| Compound | Space group | Functional | Remark | Magnetization M [μ_B/atom] |
|---|---|---|---|---|
| tetragonal copper manganese arsenide | P4/nmm, no. 129 | DFT (r2SCAN) | - | 0.00 |
| Ca-Au compound CaAu | Cmcm, no. 63 | DFT (PBE) | - | 0.00 |
| NaLa8H8S6 | R3m | DFT (r2SCAN) | - | 0.00 |
| zirconium aluminum antimonide Zr2AlSb3 | P-4m2, no. 115 | r2SCAN+rVV10 | - | 0.00 |
| strontium tin sulfide SrSn3S4 | R3, no. 146 | r2SCAN+rVV10 | - | 0.00 |
| Sm-Pd-Au compound SmPd2Au3 | C2221, no. 20 | DFT (r2SCAN) | 4f moments left out | 0.00 |
| BaSbO3 | Fm-3m, no. 225 | DFT (r2SCAN) | - | 0.00 |
| ZrAsSe | P4/nmm, no. 129 | r2SCAN+rVV10 | - | 0.00 |
| rock-salt ScSe | Fm-3m | r2SCAN+rVV10 | - | 0.00 |
| K2VO2(PO4) | P21/m | DFT (r2SCAN) | - | 0.00 |
| strontium manganese rhodium silicide Sr2MnRhSi2 | P-4m2, no. 115 | DFT (r2SCAN) | - | 0.46 |
| Li2ZnSnO4 | I-4 | r2SCAN+rVV10 | - | 0.00 |
| lithium lanthanum ruthenium arsenide LiLa2RuAs | R3m, no. 160 | DFT (r2SCAN) | - | 0.00 |
| terbium nickel silicide TbNi4Si | Cmmm, no. 65 | DFT (r2SCAN) | 4f moments left out | 0.00 |
| Rb2PtCl4 | P4/mmm | r2SCAN+rVV10 | - | 0.00 |
| calcium magnesium hydride Ca2MgH6 | I4/mmm, no. 139 | DFT (r2SCAN) | - | 0.00 |
| Mg-Pd compound MgPd5 | P4/mmm, no. 123 | DFT (r2SCAN) | - | 0.00 |
| thallium scandium fluoride TlScF6 | R-3, no. 148 | r2SCAN+rVV10 | - | 0.00 |
| titanium niobium tin silicide TiNb4Sn2Si | I4/mcm, no. 140 | DFT (PBEsol) | - | 0.00 |
| lanthanum cadmium iodide LaCdI | R-3m, no. 166 | r2SCAN+rVV10 | the magnetic order is undecided | 0.22 |
| Co2BeSi | Fm-3m | DFT (r2SCAN) | - | 0.00 |
| scandium iron boride ScFe6B6 | Cmmm, no. 65 | DFT (r2SCAN) | - | 1.14 |
| Cu3SBr | Fmm2 | DFT (r2SCAN) | - | 0.00 |
| Ni2BiSb | P-6m2 | DFT (r2SCAN) | - | 0.00 |
| sodium gallium fluoride NaGaF4 | C2, no. 5 | DFT (r2SCAN) | - | 0.00 |
| lithium vanadium fluoride LiVF6 | R-3, no. 148 | r2SCAN+rVV10 | - | 0.00 |
| AgSb2Te4 | R-3m, no. 166 | r2SCAN+rVV10 | - | 0.00 |
| TmBO3 | Cmcm | DFT (r2SCAN) | 4f moments left out | 0.00 |
| CsBa2PtAg4 | R-3m | DFT (r2SCAN) | - | 0.00 |
| CuAlTe2 | I-42d | r2SCAN+D4 | - | 0.00 |
| PrNiGe | P4/nmm | DFT (r2SCAN) | 4f moments left out | 0.00 |
| neodymium copper silicide NdCuSi | P63/mmc, no. 194 | DFT (r2SCAN) | 4f moments left out | 0.00 |